Simulation summary

PET-OMat-S (machine-learned potential) predicts that tetragonal SrMgAgSn2 (I-4m2) has a bulk modulus B of 42 GPa.
PET-OMat-S (machine-learned potential) gives cubic Cr6AlGaN2 (Fm-3m) a softest optical mode frequency at q = 0 (negative if unstable) of 99.03 cm⁻¹.
SevenNet-l3i5 (machine-learned potential) gives trigonal Li2BaSrSb2 (P-3m1) a Hill shear modulus of 16.63 GPa, a polycrystalline Young's modulus (Hill) of 42.80 GPa, an elastic tensor component C11 of 62.39 GPa, an elastic tensor component C12 of 20.83 GPa, an elastic tensor component C13 of 24.69 GPa and an elastic tensor component C33 of 40.87 GPa.
rVV10 predicts that LaYSc2Ge2O10 (C2) (remark: doubtful: it includes the strain energy of another functional's geometry) has an E_form of -3.0 eV atom⁻¹.
PBEsol+D3(BJ) gives trigonal Be4CdZn3Se8 (P3m1) a mh* (harmonic average over directions) of 0.510 mₑ.
MS-B86bl gives rhombohedral SrSnSe2 (R-3m) a mh* (harmonic average over directions) of 0.371 mₑ.
r²SCAN gives rhombohedral Hg4ZnS4Se (R3m) a calculated density of 7.044 g/cm³, a mean nearest-neighbour distance of 2.500 Å, a unit-cell parameter a of 4.148 Å, a c-axis length of 51.01 Å and an average of the 4 shortest interatomic distances from the Hg site of 2.566 Å.
r2SCAN+D3(BJ) gives trigonal Hf3Se5Te (P3m1) a D(E) averaged from about 0.2 eV below to about 0.2 eV above EF of 0.132 states/eV per atom.
AM05 gives tetragonal Y2RuZn2 (I4/mmm) (keeping the Sc2RuZn2 lattice) a D(E) averaged from about 0.2 eV below to about 0.2 eV above EF of 0.411 states/eV per atom.
GGA-PBEsol predicts that tetragonal Hg4SeTe3 (I-42m) has a softest optical mode frequency at q = 0 (negative if unstable) of 18.17 cm⁻¹.
GGA-PBEsol predicts that cubic Y2Rh (Fm-3m) has an E_form of -0.5 eV atom⁻¹.
HSE predicts that MnTa2O6 (C2/m) (on the lattice of MnV2O6) has a net magnetic moment μ of 0.6 μ_B/atom.
GGA-PBEsol predicts that monoclinic Ga4N3P (Pm) (remark: without LO-TO splitting) has a highest optical phonon frequency at Γ of 619 cm⁻¹.
optB88-vdW predicts that Mo2Ag2Cu (I4mm) (at 4 GPa) has a D(E) averaged from about 0.2 eV below to about 0.2 eV above EF of 0.696 states/eV per atom.
r²SCAN gives trigonal In3Ga3As4P2 (P3m1) a volume of 25 A^3/atom.
LDA predicts that tetragonal Mg2LaZn2 (I4/mmm) has an E_form of -0.2 eV atom⁻¹.
GFN1-xTB (tight binding) predicts that rhombohedral Ga5P4As (R3m) has a volume of 23 A^3/atom.
LDA gives monoclinic AgAlGeSe2S2 (C2) a volume of 22 A^3/atom.
GGA-PBEsol gives monoclinic Mg2Si2Bi3Sb (C2) an E_form of 0.1 eV atom⁻¹.
r²SCAN gives Fe2CrCSn (P4/mmm) (+3% uniaxial strain along [001], other dimensions held) a softest optical mode frequency at q = 0 (negative if unstable) of 135.0 cm⁻¹.
BLYP predicts that orthorhombic TaRu3RhAl3 (Amm2) has a D(E) averaged from about 0.2 eV below to about 0.2 eV above EF of 0.320 states/eV per atom.
MACE-MPA-0 (machine-learned potential) gives trigonal ScInW2O8 (P-3m1) a volume of 20 A^3/atom.
HSE predicts that orthorhombic Fr2TlIn3Cl6 (Amm2) (remark: doubtful: the cells may differ in a second way, such as a distortion that only some of them made, so their differences needn't come from the stated change) has a calculated energy gap of 2.9 eV.
HSE predicts that cubic ZrNi4Ag (F-43m) ((001) plane strained biaxially by +2.4%, remaining dimensions unchanged) has a calculated energy gap of 0.0 eV.
HSE predicts that orthorhombic HfTaNbMo3 (Cmm2) has a volume of 17 A^3/atom.
r²SCAN predicts that BaAlGaSe4 (Ama2) (+3% uniaxial strain along [001]) has a unit-cell parameter a of 11.41 Å, a b-axis lattice constant of 11.35 Å, a c-axis length of 6.439 Å, a calculated density of 4.381 g/cm³, a mean nearest-neighbour distance of 2.552 Å and a minimum first-shell coordination distance d_min of Ga of 2.417 Å.
LDA gives orthorhombic WMoRu3Ir3 (Amm2) a D(E) averaged from about 0.2 eV below to about 0.2 eV above EF of 0.533 states/eV per atom.
PET-OMat-S (machine-learned potential) predicts that tetragonal Ta5Nb3Pt4 (I4mm) has a Hill shear modulus of 60.94 GPa, a polycrystalline Young's modulus (Hill) of 166.0 GPa, a maximum zone-centre vibrational frequency of the computational cell of 221.7 cm⁻¹, an alloy formation enthalpy from the P4/nmm parent compounds Nb2Pt and Ta2Pt of -17.73 meV per atom, a Poisson's ratio (Voigt–Reuss–Hill average) of 0.362 and a polycrystalline longitudinal elastic wave velocity vl of 4.258 km s⁻¹.
GGA-PBEsol gives orthorhombic Gd2Ni2Sn (Immm) a D(E) averaged from about 0.2 eV below to about 0.2 eV above EF of 0.717 states/eV per atom, a spin polarization near the Fermi level of 26.30 % and a largest local spin magnetic moment μ_spin of 6.975 μ_B.
PET-OMat-S (machine-learned potential) gives tetragonal Pt2Ag2Zn (I4/mmm) a volume of 16 A^3/atom.
mBJ gives trigonal ScPbIO6 (P312) a mh* (harmonic average over directions) of 0.775 mₑ.
PET-OMAD-S (machine-learned potential) gives Ca4PBiBr2 (P2/m) an E_form of -1.5 eV atom⁻¹.